Calculated properties

Q: What does revTPSS give for GaAl₃Bi₄ in P-4m2?
A: The calculated energy band gap is 0.00 eV.

Task: estimate the AM05 result for Pt₄NbV₃ in I4/mmm.
Answer: calculated energy band gap 0.00 eV

Measurements on WS2 (R3m) find an optical gap of 2.07 eV (3R).
Task: estimate the optPBE-vdW result for 3R-tungsten(IV) sulfide in R3m.
Answer: calculated energy band gap 1.15 eV

Task: estimate the evGW@r2SCAN result for Ag₄Zn₂Si₂Se₃S₅ in P1 (+1.5% uniaxial strain along [100]).
Answer: calculated energy band gap 2.78 eV

Task: estimate the HSE06 hybrid DFT result for CsKS in P4₂/mmc.
Answer: calculated energy band gap 2.63 eV

Q: What does PBE0 give for BTe in R-3m?
A: The calculated energy band gap is 2.77 eV.

Q: What does DFT-LDA give for SnGe₆C in P3m1 (+2.25% uniaxial strain along [0001], other dimensions held)?
A: The calculated energy band gap is 0.00 eV.

Task: estimate the r2SCAN0 result for K₅H₄F in R-3m (+1.2% shear strain between [0001] and [11-20]).
Answer: calculated energy band gap 5.50 eV

In the lab, AlSb (F-43m) shows a band gap of 1.65 eV (indirect).
Q: What does DFT-LDA give for wurtzite aluminium antimonide?
A: The calculated energy band gap is 0.98 eV.

Task: estimate the HSE06 hybrid DFT result for Sr3CaN2F2 in R-3m.
Answer: calculated energy band gap 2.51 eV

Task: estimate the HSE06 hybrid DFT result for SrMg₂P₂ in P-3m1 (+2.4% uniaxial strain along [0001], other dimensions held).
Answer: calculated energy band gap 2.15 eV

Experiment gives Mg0.5Zn0.5O (alloy) a band gap of 4.5 eV (film).
Task: estimate the DFT (PBEsol) result for MgZnO₂ in Pmmn (at 12 GPa).
Answer: calculated energy band gap 2.68 eV

Task: estimate the HSE06 hybrid DFT result for SrCaAsCl in R3m.
Answer: calculated energy band gap 2.10 eV

Q: What does r2SCAN0 give for Sc₅YN₆ in P2/m?
A: The calculated energy band gap is 1.84 eV.

Q: What does HSEsol give for WAl in Fd-3m?
A: The calculated energy band gap is 0.00 eV.

In the lab, SiO2 (phase not stated) shows a band gap of 9.0 eV (indirect).
Task: estimate the HSE06 hybrid DFT result for silicon(IV) oxide (SiO₂) in P1.
Answer: calculated energy band gap 7.55 eV